First-principles data

the elementary step Si2H6_ad → 2 SiH3_ad on Mo(321) with a Si precoverage of 5.4 × 10¹⁴ atoms/cm² (in-plane cell area 1.11 nm²) was studied in harmonic transition-state theory on optB88-vdW//rev-vdW-DF2 (remark: the same calculation in rev-vdW-DF2 missed its lab check on clean surfaces' barriers; the barrier may be far too high, as the top wasn't joined to the reactant; no saddle, as the path falls straight to the products; further bonds break past the saddle), where its log10 of the reaction probability per collision from the gas (300 °C) equals 0.0.